Calculated properties

| Compound | Symmetry | Case | Functional | Remark | Result | experimental value |
|---|---|---|---|---|---|---|
| 15R-SiC | R3m | at 5 GPa | GFN1-xTB (tight binding) | - | calculated minimum direct band gap 3.122 eV | SiC (cubic, F-43m) at ambient pressure: smallest direct gap 6.0 eV (300 K) |
| tetragonal Rh6 Sc1 Zr1 | P4/mmm | - | optB88-vdW | doubtful: it includes the strain energy of another functional's geometry | formation energy from the elements -0.65 eV/atom | - |
| Fr4CuBr3 | Cmmm | - | PET-MAD-S 1.6 (machine-learned potential) | - | mean atomic volume 48.9 Å^3/atom | - |
| Ag4Pt2GaGe | P-6m2 | - | SevenNet-l3i5 (machine-learned potential) | without LO-TO splitting | highest Γ-point phonon frequency 192 cm-1 | - |